Q: What does r2SCAN+U give for Li4Fe5(PO4)6 [P-1]?
A: The volume per atom is 11.3 A^3/atom.

Q: What does rev-vdW-DF2 give for TiCu4Te2 [R-3m]?
A: The site magnetic moment (max.) is 0.81 μB, the magnetisation μ0M is 0.09 T, the magnitude of the spin polarization at the Fermi level is 38 % and the min(E_non-FM) − EFM is 8 meV per magnetic atom.